With optB88-vdW//rev-vdW-DF2, we obtain for an adlayer of Cp on Si-terminated C54-TiSi2(111) (1.82 nm² surface supercell) (remark: not checked against measurements; a forced packing, past saturation) an E_form per adsorbate (mean, 6.6 nm⁻², reference states CH4(g), H2(g)) of 6.84 eV.
Calculations on H_i near the a-SiO2/a-InGaZnO4 interface (6.0 Å inside a-InGaZnO4 from interface 2, coordinated by 1 O (q = +1) or by 1 In and 1 Zn (q = -1)) with TASK (remark: one site in one model; shallow levels aren't counted) yield a stable charge state across the a-InGaZnO4 band gap of 1 e.
With transition-state theory on ωB97M(2)//PBE0-D3(BJ), we obtain for the gas-phase reaction ZnHI → Zn + HI (remark: not checked against measurements) a log10 of the high-pressure-limit rate constant in s⁻¹ at 200 °C of -16.7, a log10 of the high-pressure-limit rate constant in s⁻¹ at 300 °C of -11.3 and a log10 of the high-pressure-limit rate constant in s⁻¹ at 400 °C of -7.5.
With rev-vdW-DF2//r2SCAN+rVV10, we obtain for the reaction N2H4(g) → N2H3* + H* (dissociative adsorption; N2H3 goes to the Ga atom and H to the N atom) at two bonded surface atoms (bare Ga and bare N) on GaN(10-10) clean surface (surface cell area 1.32 nm²) (remark: r2SCAN+rVV10 missed its lab check on barriers) an Ea (relative to the adsorbed state) of 0.66 eV, a ΔE‡ measured from the infinitely separated reactants of -1.35 eV and a reverse reaction barrier of 1.53 eV.
With DD-r2SCAN, we obtain for Pt on Ga's site in InGaZnO4 [P2/m] (with its cations ordered, net spin 0 μB at charge +1 and 1 μB at charge 0) (remark: a lower electronic state was found; such values missed their lab check) a vertical emission energy for radiative capture of an electron by the defect in charge state +1 of 1.16 eV, an E_abs for electron photoemission to the conduction band from q = 0 (vertical) of 3.52 eV, a vertical transition energy for radiative hole capture, initial charge state 0 of 0.56 eV and a Franck-Condon photoionization energy for hole release from charge +1 of 2.92 eV.
With CCSD(T)//ωB97X-D3(BJ), we obtain for the dissociative ionization channel e⁻ + Mo(O2CH) → O2CH⁺ + Mo + 2e⁻ (gas phase, rearranged cation) (remark: not checked against measurements) a thermodynamic threshold energy at 0 K of 11.23 eV.
Calculations on EtCOOH adsorbed on hydroxylated α-Al2O3(0001), with 15.3 bridging OH per nm² (molecular adsorbate, areal density 0.73 nm⁻²) with ωB97M-V//r2SCAN+rVV10 (remark: not checked against measurements) yield a ΔE_ads (negative means binding) of -0.96 eV.
Calculations on an O atom (neighbours Ga at 1.83 Å (which has 3 O), Ga at 1.88 Å (5 O), Ga at 1.98 Å (5 O); 2.91 Å from the defect) at an O vacancy (charge +1; the missing O was bonded to 3 Ga; nearest metals Ga at 1.9 Å, Ga at 2.2 Å, Ga at 2.6 Å, Ga at 2.7 Å and Ga at 2.9 Å) in amorphous form of Ga2O3 with LAK on r2SCAN geometries (remark: a learned potential made the glass; this form is never the stable one in HSE06) yield a s-orbital spin population in the atom's PAW sphere of 0.004 electrons and a p-electron spin moment of the atom within its PAW sphere of 0.064 electrons.